At the r2SCAN+rVV10 with HSE06 band edges level, δ-Ni<sub>2</sub>Si(100) on cubic Y<sub>2</sub>Ti<sub>2</sub>O<sub>7</sub>(100) (remark: this method failed a lab check: a barrier's change between two metals on one substrate) shows a Schottky barrier to the conduction band of 1.39 eV and a Schottky barrier to the valence band of 3.11 eV. At the r2SCAN+rVV10 with HSE06 band edges level, cubic SrMg(110) on tetragonal InGaAs<sub>2</sub>(100) [zincblende (110)] (remark: this method failed a lab check: a barrier's change between two metals on one substrate) shows a Schottky barrier to the conduction band of 0.04 eV and a Schottky barrier to the valence band of 0.52 eV. According to r2SCAN+rVV10 with HSE06 band edges, cubic ZnGa<sub>2</sub>O<sub>4</sub>(111)/hexagonal InGaO<sub>3</sub>(0001) has an E<sub>v</sub>(ZnGa<sub>2</sub>O<sub>4</sub>) - E<sub>v</sub>(InGaO<sub>3</sub>) of 0.69 eV and an E<sub>c</sub>(ZnGa<sub>2</sub>O<sub>4</sub>) - E<sub>c</sub>(InGaO<sub>3</sub>) of 1.81 eV. At the r2SCAN+rVV10 level, a C15 MgCu<sub>2</sub>(110)/orthorhombic BeSiN<sub>2</sub>(010) stack (remark: this method failed a lab check: work of separation) shows a work of separation of 1.84 J m⁻².